crystal	system	method	remark	result
reaction Ru(acac)2(CO)2* → Ru(acac)2(CO)* + CO* on Ru(0001) precovered with 1.3 acac per nm²	1.59 nm² cell, acac: acetylacetonate	harmonic transition-state theory on optB88-vdW//rev-vdW-DF2	the same calculation in rev-vdW-DF2 missed its lab check on clean surfaces' barriers; may be too fast, as any rise to the separated fragments isn't counted	log10(k1/s⁻¹), forward step, T = 200 °C 8.5; log10(k1/s⁻¹), forward step, T = 300 °C 9.3; log10(k1/s⁻¹), forward step, T = 400 °C 9.9
elementary step C2H4* → 2CH2* on the Ir(111) surface	-	harmonic transition-state theory on rev-vdW-DF2	this method missed its lab check on barriers	log10(k1/s⁻¹), forward step, T = 200 °C -1.7; log10(k1/s⁻¹), forward step, T = 300 °C 0.9; log10(k1/s⁻¹), forward step, T = 400 °C 2.8; log10 of the backward rate constant in site⁻¹ s⁻¹ at 300 °C and unit coverages 2.9; reactive sticking coefficient at 300 °C (log10) -4.2